Simulation summary

| Crystal | Space group | Functional | Remark | Enthalpy of mixing ΔH_mix from the I4/m end members Sn4Pb and Sn4Ge [meV per atom] |
|---|---|---|---|---|
| GePbSn8 | P4/m, tetragonal | HSEsol | doubtful: the cell and its end members may not have kept one structure | 8.028 |